Simulation summary

When Rb2AgBrF3 (space group Amm2) is calculated with HSE06, the calculated least direct gap is 1.82 eV.
When Rb2MgGaSb2 (space group Ibam) is calculated with r2SCAN+rVV10, the states at the Fermi level is 0.12 per eV per atom.
When AgPd2As (space group Cmcm) is calculated with r2SCAN, the field gradient Vzz (Ag) is 3.25 ×10²¹ V/m², the field gradient's asymmetry (Ag) is 0.11, the field gradient Vzz (As) is -6.80 ×10²¹ V/m², the field gradient's asymmetry (As) is 0.22, the quadrupole coupling size (As) is 51.1 MHz and the highest NQR line (As) is 25.8 MHz.
We ran r2SCAN on EuNaAs2O7 (space group C2) and found that its hole mass (along b) is 4.6 m_e, its hole mass (at 18° from the normal to the bc plane) is 7.1 m_e and its hole mass (at 18° from c) is 18 m_e.